Relaxed structures from a DFT study of interstitial Cu at the (11-22) twin boundary in WC-type TaN

They can include metastable forms and reference structures, such as a clean host or a free molecule. Learned potentials proposed many of the starting structures, and made any amorphous part.

A periodic cell (1 Cu, 104 N and 104 Ta atoms), relaxed in r2SCAN with the first 24 atoms held:
209
Lattice="5.0862 8.2328 0 -5.0862 8.2328 0 0 0 28.5734" pbc="T T T"
Ta 1.896 4.995 0.975
N -2.253 6.936 1.042
N 2.833 6.936 1.042
Ta -3.19 9.112 0.975
Ta 1.896 9.111 0.975
N -2.253 11.053 1.042
N 2.833 11.053 1.042
Ta 1.896 13.228 0.975
Ta -0.49 1.99 1.966
Ta -0.49 6.106 1.966
Ta -0.49 10.223 1.966
Ta -0.49 14.339 1.966
Ta 0.49 4.048 26.608
Ta -4.596 8.164 26.608
Ta 0.49 8.165 26.608
Ta 0.49 12.281 26.608
N -2.832 4.878 27.531
N 2.254 4.878 27.531
N -2.832 8.995 27.531
N 2.254 8.995 27.531
Ta -1.896 7.053 27.599
Ta 3.19 7.053 27.599
Ta -1.896 11.17 27.599
Ta 3.19 11.17 27.599
N 0.362 3.986 2.119
N -4.724 8.102 2.118
N 0.362 8.102 2.119
N 0.362 12.219 2.119
N -2.202 5.04 3
N 2.884 5.04 3
Ta -3.057 7.107 3.024
Ta 2.029 7.107 3.024
N -2.202 9.157 3
N 2.884 9.157 3
Ta -3.057 11.224 3.024
Ta 2.029 11.224 3.024
N 0.328 2.002 4.045
Ta -0.5 4.066 4.047
N 0.328 6.118 4.045
Ta -0.5 8.182 4.047
Ta 4.587 8.183 4.047
N 0.328 10.234 4.045
Ta -0.5 12.299 4.047
N 0.328 14.351 4.045
Ta -3.044 5.107 5.08
Ta 2.042 5.107 5.081
N -2.202 7.161 5.081
N 2.885 7.161 5.08
Ta -3.044 9.223 5.081
Ta 2.042 9.223 5.08
N -2.202 11.277 5.08
N 2.885 11.277 5.08
Ta -0.505 2.042 6.105
N 0.344 4.097 6.105
Ta -0.505 6.158 6.106
N -4.742 8.214 6.105
N 0.343 8.214 6.105
Ta -0.505 10.274 6.106
N 0.344 12.33 6.105
Ta -0.505 14.391 6.105
N -2.199 5.147 7.134
N 2.888 5.147 7.133
Ta -3.047 7.205 7.134
Ta 2.039 7.205 7.132
N -2.199 9.263 7.134
N 2.888 9.264 7.132
Ta -3.047 11.321 7.134
Ta 2.038 11.322 7.133
N 0.346 2.08 8.161
Ta -0.503 4.137 8.162
N 0.345 6.196 8.163
Ta -0.504 8.252 8.163
Ta 4.584 8.253 8.161
N 0.344 10.312 8.162
Ta -0.503 12.368 8.162
N 0.346 14.429 8.161
Ta -3.042 5.187 9.188
Ta 2.046 5.187 9.185
N -2.199 7.249 9.19
N 2.889 7.25 9.182
Ta -3.04 9.303 9.189
Ta 2.044 9.305 9.184
N -2.198 11.365 9.188
N 2.887 11.366 9.185
Ta -0.499 2.11 10.217
N 0.336 4.178 10.219
Ta -0.497 6.226 10.223
N -4.752 8.293 10.223
N 0.33 8.291 10.222
Ta -0.498 10.34 10.222
N 0.332 12.408 10.218
Ta -0.492 14.463 10.217
Ta -3.051 7.304 11.25
Ta 2.034 7.313 11.233
Ta -3.05 11.419 11.248
Ta 2.026 11.416 11.242
N -2.201 5.249 11.278
N 2.901 5.261 11.25
N -2.199 9.365 11.277
N 2.889 9.37 11.265
N 0.368 2.185 12.143
N 0.378 6.303 12.153
N 0.361 10.414 12.152
N 0.364 14.549 12.152
Ta -0.489 4.176 12.301
Ta -0.487 8.296 12.314
Ta 4.602 8.308 12.303
Ta -0.482 12.42 12.3
N -2.258 7.471 13.244
N 2.842 7.481 13.23
N -2.204 11.583 13.219
N 2.777 11.57 13.225
Ta -3.203 5.296 13.297
Ta 1.974 5.354 13.256
Ta -3.19 9.42 13.313
Ta 1.893 9.409 13.303
Cu 0.387 4.098 14.687
Ta -1.979 3.235 15.252
N -2.85 5.392 15.329
N 2.272 5.424 15.329
Ta -1.922 7.357 15.267
Ta 3.184 7.361 15.264
N -2.831 9.476 15.347
N 2.232 9.513 15.333
Ta -1.95 11.465 15.26
Ta 0.504 2.073 16.297
Ta 0.492 6.285 16.287
Ta 0.481 10.348 16.264
Ta 0.489 14.468 16.262
N 4.716 8.339 16.422
N -0.366 8.357 16.424
N -0.38 12.465 16.408
N -0.376 4.242 16.452
Ta -2.041 5.244 17.325
Ta 3.051 5.242 17.322
N -2.889 7.297 17.308
N 2.201 7.312 17.305
Ta -2.031 9.347 17.331
Ta 3.048 9.353 17.326
N -2.896 11.414 17.32
N 2.186 11.42 17.305
Ta 0.489 12.396 18.345
N -0.336 14.456 18.349
N -0.335 2.108 18.361
Ta 0.504 4.164 18.365
N -0.334 6.233 18.356
Ta -4.591 8.27 18.358
Ta 0.494 8.289 18.36
N -0.339 10.348 18.354
N -2.889 5.184 19.384
N 2.198 5.187 19.387
Ta -2.044 7.239 19.389
Ta 3.04 7.24 19.387
N -2.888 9.301 19.391
N 2.2 9.305 19.387
Ta -2.045 11.356 19.388
Ta 3.039 11.357 19.384
Ta 0.503 2.071 20.414
N -0.346 4.133 20.412
Ta 0.503 6.192 20.414
N 4.74 8.248 20.414
N -0.345 8.252 20.415
Ta 0.502 10.309 20.412
N -0.346 12.367 20.411
Ta 0.502 14.42 20.411
Ta -2.039 5.143 21.44
Ta 3.047 5.143 21.44
N -2.889 7.2 21.442
N 2.199 7.202 21.441
Ta -2.039 9.259 21.441
Ta 3.047 9.26 21.44
N -2.888 11.318 21.442
N 2.198 11.318 21.44
N -0.344 2.035 22.469
Ta 0.504 4.096 22.469
N -0.344 6.153 22.469
Ta -4.582 8.212 22.469
Ta 0.505 8.214 22.469
N -0.344 10.27 22.469
Ta 0.505 12.329 22.468
N -0.344 14.385 22.469
N -2.885 5.1 23.494
N 2.201 5.1 23.494
Ta -2.043 7.162 23.494
Ta 3.043 7.162 23.494
N -2.885 9.217 23.494
N 2.201 9.217 23.494
Ta -2.043 11.279 23.493
Ta 3.044 11.279 23.493
Ta 0.5 2.006 24.527
N -0.328 4.058 24.529
Ta 0.5 6.123 24.527
N -0.328 8.175 24.529
N 4.758 8.174 24.529
Ta 0.5 10.24 24.527
N -0.328 12.291 24.529
Ta 0.5 14.355 24.527
Ta -2.028 5.048 25.55
Ta 3.058 5.048 25.55
Ta -2.028 9.164 25.55
Ta 3.058 9.164 25.55
N -2.885 7.097 25.574
N 2.202 7.098 25.574
N -2.885 11.214 25.574
N 2.202 11.214 25.574
N -0.362 1.927 26.456
N -0.362 6.044 26.456
N -0.362 10.161 26.456
N -0.362 14.277 26.456

A periodic cell (1 Cu, 104 N and 104 Ta atoms), relaxed in r2SCAN with the first 24 atoms held:
209
Lattice="5.0862 8.2328 0 -5.0862 8.2328 0 0 0 28.5734" pbc="T T T"
Ta 1.896 4.995 0.975
N -2.253 6.936 1.042
N 2.833 6.936 1.042
Ta -3.19 9.112 0.975
Ta 1.896 9.111 0.975
N -2.253 11.053 1.042
N 2.833 11.053 1.042
Ta 1.896 13.228 0.975
Ta -0.49 1.99 1.966
Ta -0.49 6.106 1.966
Ta -0.49 10.223 1.966
Ta -0.49 14.339 1.966
Ta 0.49 4.048 26.608
Ta -4.596 8.164 26.608
Ta 0.49 8.165 26.608
Ta 0.49 12.281 26.608
N -2.832 4.878 27.531
N 2.254 4.878 27.531
N -2.832 8.995 27.531
N 2.254 8.995 27.531
Ta -1.896 7.053 27.599
Ta 3.19 7.053 27.599
Ta -1.896 11.17 27.599
Ta 3.19 11.17 27.599
N 0.35 3.991 2.118
N -4.736 8.108 2.119
N 0.35 8.107 2.118
N 0.35 12.224 2.118
N -2.223 5.045 2.999
N 2.863 5.045 3
Ta -3.076 7.113 3.022
Ta 2.01 7.112 3.023
N -2.223 9.161 3
N 2.863 9.161 2.999
Ta -3.076 11.229 3.023
Ta 2.01 11.229 3.022
N 0.295 2.011 4.043
Ta -0.532 4.075 4.046
N 0.296 6.127 4.043
Ta -0.532 8.192 4.045
Ta 4.554 8.191 4.046
N 0.295 10.244 4.043
Ta -0.532 12.309 4.046
N 0.295 14.361 4.044
Ta -3.088 5.12 5.08
Ta 1.998 5.119 5.082
N -2.247 7.175 5.079
N 2.84 7.173 5.081
Ta -3.088 9.237 5.082
Ta 1.998 9.236 5.081
N -2.247 11.291 5.081
N 2.84 11.29 5.079
Ta -0.561 2.057 6.106
N 0.287 4.114 6.103
Ta -0.562 6.174 6.104
N -4.8 8.231 6.106
N 0.287 8.231 6.102
Ta -0.563 10.292 6.105
N 0.286 12.349 6.105
Ta -0.562 14.407 6.107
N -2.269 5.169 7.132
N 2.817 5.168 7.14
Ta -3.117 7.227 7.135
Ta 1.97 7.223 7.136
N -2.268 9.285 7.134
N 2.818 9.283 7.132
Ta -3.117 11.341 7.139
Ta 1.968 11.344 7.132
N 0.266 2.105 8.156
Ta -0.584 4.162 8.158
N 0.266 6.219 8.16
Ta -0.587 8.275 8.155
Ta 4.502 8.273 8.165
N 0.263 10.339 8.156
Ta -0.585 12.396 8.165
N 0.263 14.455 8.167
Ta -3.136 5.224 9.191
Ta 1.95 5.204 9.204
N -2.299 7.279 9.189
N 2.788 7.275 9.19
Ta -3.125 9.327 9.201
Ta 1.947 9.33 9.183
N -2.295 11.392 9.204
N 2.791 11.4 9.181
Ta -0.608 2.148 10.202
N 0.239 4.203 10.209
Ta -0.618 6.272 10.209
N -4.851 8.323 10.233
N 0.22 8.324 10.221
Ta -0.605 10.372 10.209
N 0.236 12.449 10.212
Ta -0.6 14.492 10.235
Ta 1.886 7.336 11.238
N -2.256 9.39 11.181
Ta 1.924 11.46 11.248
Ta 1.923 3.179 11.303
N -2.333 5.307 11.256
N 2.762 5.281 11.28
Ta -3.174 7.358 11.305
N 2.732 9.422 11.267
N 0.181 2.268 12.081
N 0.216 6.37 12.137
N 0.241 10.458 12.143
N 0.258 14.557 12.201
Ta -0.62 4.271 12.253
Ta -0.679 8.349 12.301
Ta 4.374 8.329 12.265
Ta -0.57 12.443 12.281
N 2.635 7.495 13.207
N 2.74 11.597 13.225
Ta 1.741 5.36 13.33
N -2.386 7.371 13.297
Ta 1.754 9.484 13.319
N -2.209 11.815 13.299
Ta -3.235 5.308 13.373
Cu 0.441 2.574 13.914
Ta -4.105 8.204 14.318
Ta -1.757 3.254 15.221
Ta 3.28 7.413 15.152
Ta -1.909 11.393 15.247
N 2.329 5.428 15.308
Ta -1.702 7.274 15.29
N 2.345 9.51 15.314
N -2.657 5.273 15.369
N -2.722 9.451 15.379
Ta 0.623 6.186 16.317
N 4.925 8.331 16.295
Ta 0.584 10.314 16.261
Ta 0.67 14.418 16.258
Ta 0.653 2.129 16.357
N -0.234 8.307 16.447
N -0.278 12.411 16.378
N -0.239 4.219 16.46
Ta 3.177 5.22 17.288
N -2.749 7.242 17.331
N 2.324 7.287 17.302
Ta -1.909 9.302 17.348
Ta 3.171 9.34 17.294
N -2.77 11.396 17.337
N 2.304 11.375 17.298
Ta -1.911 5.188 17.354
Ta -4.474 8.242 18.346
Ta 0.591 12.364 18.336
N -0.24 14.433 18.344
N -0.243 2.081 18.384
Ta 0.605 4.145 18.388
N -0.229 6.204 18.382
Ta 0.615 8.255 18.366
N -0.232 10.317 18.356
N -2.801 5.155 19.394
N 2.302 5.17 19.385
Ta -1.95 7.211 19.398
Ta 3.142 7.22 19.373
N -2.798 9.273 19.394
N 2.296 9.278 19.379
Ta -1.95 11.336 19.388
Ta 3.133 11.327 19.389
Ta 0.583 2.048 20.419
N -0.266 4.111 20.428
Ta 0.589 6.171 20.423
N -0.261 8.231 20.42
N 4.823 8.224 20.409
Ta 0.584 10.287 20.412
N -0.264 12.346 20.409
Ta 0.582 14.398 20.408
Ta -1.971 5.123 21.445
Ta 3.118 5.127 21.439
N -2.821 7.182 21.446
N 2.272 7.186 21.44
Ta -1.97 9.241 21.444
Ta 3.117 9.24 21.439
N -2.818 11.3 21.444
N 2.267 11.299 21.443
N -0.287 2.02 22.472
Ta 0.563 4.082 22.473
N -0.287 6.139 22.474
Ta -4.524 8.196 22.47
Ta 0.563 8.2 22.472
N -0.287 10.256 22.471
Ta 0.561 12.315 22.469
N -0.287 14.371 22.469
N -2.841 5.089 23.496
N 2.247 5.09 23.495
Ta -1.998 7.151 23.496
Ta 3.089 7.151 23.493
N -2.84 9.205 23.496
N 2.247 9.205 23.495
Ta -1.998 11.268 23.495
Ta 3.088 11.266 23.495
Ta 0.532 1.998 24.53
N -0.296 4.051 24.533
Ta 0.532 6.115 24.53
N -0.296 8.168 24.532
N 4.79 8.167 24.531
Ta 0.532 10.232 24.529
N -0.296 12.284 24.531
Ta 0.532 14.347 24.529
Ta -2.01 5.042 25.552
Ta 3.077 5.042 25.551
N -2.864 7.092 25.576
N 2.223 7.092 25.576
Ta -2.01 9.159 25.552
Ta 3.077 9.159 25.551
N -2.864 11.208 25.576
N 2.223 11.208 25.576
N -0.35 1.926 26.457
N -0.351 6.043 26.457
N -0.35 10.16 26.457
N -0.35 14.276 26.456

A periodic cell (104 N and 104 Ta atoms), relaxed in r2SCAN with the first 24 atoms held:
208
Lattice="5.0862 8.2328 0 -5.0862 8.2328 0 0 0 28.5734" pbc="T T T"
Ta 1.896 4.995 0.975
N -2.253 6.936 1.042
N 2.833 6.936 1.042
Ta -3.19 9.112 0.975
Ta 1.896 9.111 0.975
N -2.253 11.053 1.042
N 2.833 11.053 1.042
Ta 1.896 13.228 0.975
Ta -0.49 1.99 1.966
Ta -0.49 6.106 1.966
Ta -0.49 10.223 1.966
Ta -0.49 14.339 1.966
Ta 0.49 4.048 26.608
Ta -4.596 8.164 26.608
Ta 0.49 8.165 26.608
Ta 0.49 12.281 26.608
N -2.832 4.878 27.531
N 2.254 4.878 27.531
N -2.832 8.995 27.531
N 2.254 8.995 27.531
Ta -1.896 7.053 27.599
Ta 3.19 7.053 27.599
Ta -1.896 11.17 27.599
Ta 3.19 11.17 27.599
N 0.353 3.989 2.121
N -4.734 8.105 2.121
N 0.353 8.105 2.121
N 0.352 12.222 2.121
N -2.219 5.042 3.002
N 2.867 5.041 3.002
Ta -3.073 7.109 3.026
Ta 2.014 7.108 3.026
N -2.219 9.158 3.002
N 2.867 9.158 3.002
Ta -3.072 11.225 3.026
Ta 2.014 11.225 3.026
N 0.301 2.006 4.047
N 0.302 6.121 4.048
Ta -0.526 8.186 4.05
Ta 4.56 8.186 4.05
N 0.301 10.239 4.047
N 0.301 14.355 4.048
Ta -0.526 4.069 4.05
Ta -0.526 12.303 4.05
Ta -3.08 5.112 5.086
Ta 2.006 5.11 5.088
N -2.239 7.166 5.084
N 2.848 7.165 5.085
Ta -3.08 9.228 5.087
Ta 2.005 9.227 5.086
N -2.239 11.283 5.086
N 2.848 11.282 5.085
Ta -0.552 2.048 6.113
N 0.297 4.104 6.111
Ta -0.552 6.163 6.113
N -4.79 8.221 6.111
N 0.297 8.219 6.109
Ta -0.553 10.281 6.112
N 0.296 12.338 6.111
Ta -0.552 14.397 6.113
N -2.256 5.155 7.141
N 2.828 5.154 7.147
Ta -3.105 7.213 7.144
Ta 1.981 7.209 7.144
N -2.256 9.272 7.141
N 2.83 9.271 7.138
Ta -3.105 11.328 7.148
Ta 1.98 11.332 7.14
N 0.281 2.091 8.164
Ta -0.569 4.144 8.173
N 0.279 6.2 8.172
Ta -0.574 8.257 8.165
Ta 4.516 8.261 8.172
N 0.276 10.324 8.163
Ta -0.572 12.381 8.173
N 0.278 14.44 8.173
Ta -3.119 5.206 9.203
Ta 1.966 5.184 9.216
N -2.283 7.257 9.201
N 2.804 7.259 9.192
Ta -3.11 9.312 9.21
Ta 1.962 9.317 9.189
N -2.281 11.375 9.213
N 2.807 11.383 9.193
Ta -0.584 2.13 10.225
N 0.261 4.177 10.239
Ta -0.599 6.239 10.232
N -4.832 8.306 10.238
N 0.231 8.303 10.227
Ta -0.59 10.356 10.217
N 0.255 12.431 10.22
Ta -0.583 14.476 10.239
Ta 1.902 7.319 11.233
N -2.239 9.366 11.191
Ta 1.928 3.145 11.338
N -2.295 5.273 11.283
N 2.78 5.268 11.279
Ta -3.156 7.336 11.306
N 2.746 9.405 11.267
Ta 1.946 11.442 11.259
N 0.207 2.237 12.145
N 0.242 6.348 12.148
N 0.257 10.44 12.146
N 0.27 14.544 12.206
Ta -0.566 4.172 12.316
Ta -0.66 8.329 12.3
Ta 4.387 8.325 12.265
Ta -0.553 12.428 12.288
N 2.657 7.479 13.191
N 2.77 11.573 13.245
Ta 1.771 5.375 13.327
N -2.376 7.376 13.298
Ta 1.764 9.451 13.318
N -2.206 11.837 13.305
Ta -3.232 5.308 13.374
Ta -4.097 8.256 14.3
Ta 3.278 7.435 15.142
Ta -1.847 3.223 15.243
Ta -1.889 11.457 15.244
N 2.334 5.447 15.309
Ta -1.719 7.258 15.28
N 2.307 9.501 15.322
N -2.832 9.61 15.303
N -2.685 5.28 15.369
Ta 0.656 14.447 16.236
Ta 0.583 2.206 16.301
Ta 0.608 6.202 16.297
N 4.905 8.378 16.267
Ta 0.552 10.349 16.252
N -0.262 4.229 16.443
N -0.274 8.335 16.422
N -0.286 12.45 16.383
Ta -1.926 5.206 17.343
Ta 3.162 5.253 17.288
N -2.767 7.274 17.306
N 2.3 7.309 17.295
Ta -1.953 9.347 17.307
Ta 3.149 9.351 17.293
N -2.793 11.441 17.318
N 2.282 11.392 17.304
Ta -4.492 8.274 18.32
Ta 0.586 8.277 18.346
N -0.256 10.335 18.337
Ta 0.576 12.389 18.33
N -0.252 14.463 18.336
N -0.25 2.102 18.354
Ta 0.589 4.168 18.373
N -0.247 6.227 18.366
N -2.814 5.177 19.383
N 2.286 5.191 19.378
Ta -1.969 7.234 19.38
Ta 3.125 7.242 19.365
N -2.813 9.296 19.371
N 2.277 9.296 19.37
Ta 3.117 11.344 19.381
Ta -1.968 11.356 19.373
Ta 0.571 2.066 20.404
N -0.278 4.129 20.416
Ta 0.573 6.19 20.411
N -0.28 8.248 20.405
N 4.81 8.244 20.395
Ta 0.568 10.303 20.4
N -0.279 12.364 20.4
Ta 0.569 14.419 20.397
Ta -1.983 5.139 21.435
Ta 3.106 5.142 21.431
N -2.833 7.198 21.433
N 2.259 7.201 21.432
Ta -1.983 9.257 21.431
Ta 3.104 9.255 21.431
N -2.83 11.315 21.433
N 2.254 11.313 21.434
N -0.297 2.033 22.463
Ta 0.552 4.094 22.465
N -0.297 6.151 22.466
Ta -4.534 8.21 22.461
Ta 0.552 8.212 22.463
N -0.298 10.268 22.462
Ta 0.551 12.327 22.461
N -0.297 14.384 22.46
N -2.848 5.099 23.489
N 2.239 5.099 23.489
Ta -2.007 7.161 23.488
Ta 3.08 7.161 23.487
N -2.848 9.215 23.488
N 2.238 9.215 23.488
Ta -2.006 11.277 23.488
Ta 3.08 11.276 23.488
Ta 0.526 2.005 24.524
N -0.302 4.057 24.527
Ta 0.526 6.122 24.525
N -0.302 8.174 24.527
N 4.785 8.174 24.526
Ta 0.526 10.238 24.524
N -0.302 12.29 24.526
Ta 0.526 14.354 24.524
Ta -2.013 5.047 25.548
Ta 3.073 5.047 25.548
Ta -2.013 9.163 25.548
Ta 3.073 9.163 25.548
N -2.868 7.096 25.572
N 2.219 7.096 25.572
N -2.868 11.212 25.572
N 2.219 11.212 25.572
N -0.352 1.928 26.453
N -0.353 6.045 26.453
N -0.353 10.162 26.453
N -0.352 14.278 26.453

A periodic cell (1 Cu, 104 N and 104 Ta atoms), relaxed in r2SCAN with the first 24 atoms held:
209
Lattice="5.0862 8.2328 0 -5.0862 8.2328 0 0 0 28.5734" pbc="T T T"
Ta 1.896 4.995 0.975
N -2.253 6.936 1.042
N 2.833 6.936 1.042
Ta -3.19 9.112 0.975
Ta 1.896 9.111 0.975
N -2.253 11.053 1.042
N 2.833 11.053 1.042
Ta 1.896 13.228 0.975
Ta -0.49 1.99 1.966
Ta -0.49 6.106 1.966
Ta -0.49 10.223 1.966
Ta -0.49 14.339 1.966
Ta 0.49 4.048 26.608
Ta -4.596 8.164 26.608
Ta 0.49 8.165 26.608
Ta 0.49 12.281 26.608
N -2.832 4.878 27.531
N 2.254 4.878 27.531
N -2.832 8.995 27.531
N 2.254 8.995 27.531
Ta -1.896 7.053 27.599
Ta 3.19 7.053 27.599
Ta -1.896 11.17 27.599
Ta 3.19 11.17 27.599
N 0.36 3.982 2.12
N -4.727 8.098 2.12
N 0.36 8.098 2.12
N 0.359 12.214 2.12
N -2.208 5.032 3.001
N 2.878 5.032 3.001
Ta -3.063 7.098 3.026
Ta 2.024 7.098 3.026
N -2.208 9.149 3.002
N 2.878 9.148 3.001
Ta -3.062 11.214 3.026
Ta 2.023 11.214 3.026
N 0.319 1.988 4.047
Ta -0.509 4.052 4.049
N 0.319 6.105 4.047
Ta -0.509 8.169 4.049
Ta 4.578 8.168 4.049
N 0.319 10.221 4.048
Ta -0.508 12.285 4.05
N 0.319 14.337 4.048
Ta -3.057 5.087 5.084
Ta 2.03 5.087 5.084
N -2.215 7.142 5.084
N 2.872 7.141 5.084
Ta -3.056 9.204 5.085
Ta 2.03 9.204 5.084
N -2.214 11.257 5.085
N 2.872 11.258 5.084
Ta -0.521 2.017 6.109
N 0.328 4.073 6.108
Ta -0.521 6.134 6.109
N -4.759 8.189 6.109
N 0.327 8.189 6.111
Ta -0.521 10.248 6.112
N 0.327 12.304 6.112
Ta -0.521 14.364 6.11
N -2.22 5.117 7.137
N 2.87 5.115 7.138
Ta -3.068 7.175 7.138
Ta 2.019 7.175 7.137
N -2.218 9.234 7.141
N 2.867 9.233 7.139
Ta -3.066 11.29 7.139
Ta 2.018 11.29 7.14
N 0.322 2.045 8.168
Ta -0.527 4.099 8.164
N 0.322 6.16 8.164
Ta -0.527 8.218 8.172
Ta 4.56 8.22 8.167
N 0.319 10.274 8.177
Ta -0.527 12.326 8.174
N 0.321 14.393 8.165
Ta -3.072 5.144 9.191
Ta 2.021 5.144 9.188
N -2.228 7.212 9.194
N 2.863 7.211 9.188
Ta -3.068 9.267 9.198
Ta 2.014 9.262 9.195
N -2.222 11.321 9.202
N 2.86 11.325 9.192
Ta -0.528 2.075 10.228
N 0.311 4.128 10.215
Ta -0.531 6.174 10.211
N 0.306 8.236 10.237
N -4.781 8.253 10.223
N 0.302 12.354 10.234
Ta -0.524 14.415 10.223
Ta -0.53 10.279 10.257
Ta -3.097 7.257 11.238
Ta 2 7.256 11.239
N -2.231 5.198 11.276
N 2.865 5.211 11.266
N -2.242 9.32 11.311
N 2.861 9.326 11.276
Ta -3.083 11.385 11.264
Ta 1.993 11.367 11.256
N 0.346 6.182 12.092
N 0.328 2.154 12.166
N 0.33 10.332 12.196
N 0.322 14.492 12.157
Ta -0.53 4.128 12.336
Ta 4.55 8.264 12.31
Ta -0.515 12.368 12.314
Ta -0.514 8.13 12.428
N -2.425 7.394 13.215
N 2.811 7.415 13.22
N 2.759 11.503 13.221
N -2.248 11.573 13.241
Ta -3.215 5.272 13.308
Ta 1.908 5.314 13.3
Ta -3.231 9.378 13.29
Ta 1.907 9.391 13.319
N 0.055 7.358 14.331
Cu 0.252 4.22 15.04
Ta 3.261 7.396 15.235
Ta -1.829 7.493 15.184
Ta 3.076 11.461 15.245
N -2.838 5.47 15.31
N 2.322 5.48 15.312
N -2.797 9.496 15.33
N 2.214 9.502 15.348
Ta -1.936 11.498 15.271
Ta 0.589 6.575 16.154
Ta 0.524 2.012 16.262
Ta 0.506 10.433 16.285
Ta 0.514 14.491 16.273
N 4.76 8.341 16.434
N -0.361 12.527 16.414
N -0.352 8.493 16.494
Ta -1.968 5.325 17.261
Ta 3.059 5.288 17.314
N -2.852 7.343 17.29
N 2.245 7.368 17.32
Ta -2.01 9.407 17.348
Ta 3.079 9.386 17.32
N -2.889 11.458 17.289
N 2.229 11.484 17.283
N -0.301 2.152 18.32
Ta 0.522 4.216 18.286
N -0.3 6.302 18.327
Ta 0.526 12.445 18.347
N -0.312 14.492 18.35
Ta -4.56 8.299 18.369
Ta 0.521 8.351 18.386
N -0.317 10.412 18.374
Ta 3.079 11.414 19.347
N -2.854 5.225 19.355
N 2.21 5.224 19.363
Ta -2.01 7.273 19.37
Ta 3.065 7.283 19.387
N -2.865 9.346 19.387
N 2.23 9.355 19.384
Ta -2.03 11.407 19.378
Ta 0.522 2.112 20.394
N -0.32 4.167 20.378
Ta 0.521 6.225 20.39
N -0.325 8.292 20.416
N 4.763 8.287 20.411
Ta 0.528 10.355 20.414
N -0.324 12.405 20.406
Ta 0.528 14.454 20.407
Ta -2.017 5.175 21.425
Ta 3.062 5.175 21.432
N -2.867 7.231 21.431
N 2.215 7.233 21.432
Ta -2.022 9.291 21.434
Ta 3.067 9.296 21.432
N -2.873 11.351 21.43
N 2.224 11.355 21.427
N -0.329 2.063 22.457
Ta 0.519 4.123 22.456
N -0.327 6.177 22.456
Ta -4.566 8.239 22.462
Ta 0.521 8.239 22.462
N -0.329 10.297 22.464
Ta 0.522 12.357 22.464
N -0.329 14.412 22.462
N -2.871 5.121 23.485
N 2.212 5.121 23.486
Ta -2.03 7.182 23.486
Ta 3.055 7.184 23.488
N -2.873 9.237 23.487
N 2.214 9.238 23.488
Ta -2.032 11.301 23.488
Ta 3.057 11.301 23.485
Ta 0.508 2.022 24.522
N -0.319 4.072 24.522
Ta 0.508 6.136 24.522
N -0.319 8.188 24.524
N 4.767 8.189 24.524
Ta 0.509 10.254 24.524
N -0.319 12.305 24.525
Ta 0.509 14.37 24.524
Ta -2.023 5.057 25.547
Ta 3.062 5.058 25.548
Ta -2.024 9.174 25.547
Ta 3.063 9.174 25.547
N -2.878 7.106 25.569
N 2.207 7.106 25.569
N -2.879 11.223 25.569
N 2.208 11.223 25.569
N -0.358 1.933 26.452
N -0.358 6.049 26.452
N -0.358 10.166 26.453
N -0.358 14.282 26.453
